First-principles data

We ran PBEsol on r2SCAN geometries on La migration by the vacancy mechanism in Ni2Si [Pnma] (on Ni's site, paired with a vacancy of Ni, axes b < a < c) (remark: not checked against measurements; the host rearranges differently round the pair and the lone vacancy; in the lowest pair an atom of Si has filled the Ni vacancy and left its own site empty) and found that its solute–vacancy binding energy (positive = attractive) is 1.64 eV.

We ran optB86b-vdW on r2SCAN geometries on Fe diffusing by the vacancy mechanism in rhodium aluminide (RhAl) [No. 221] (substituting for Rh, as a complex with a vacant Rh site) (remark: not checked against measurements) and found that its solute–vacancy binding energy (positive = attractive) is -0.08 eV.

We ran optB86b-vdW on r2SCAN geometries on Y diffusing by the vacancy mechanism in hafnium diboride (HfB$_2$) [No. 191] (substituting for Hf, as a complex with a vacant Hf site) (remark: not checked against measurements; may not be converged with the cell's size) and found that its solute–vacancy binding energy (positive = attractive) is -0.17 eV.

We ran PBEsol on r2SCAN geometries on Ti diffusing by the vacancy mechanism in AlSc [No. 221] (substituting for Al, as a complex with a vacant Al site) (remark: not checked against measurements) and found that its solute–vacancy binding energy (positive = attractive) is -0.08 eV.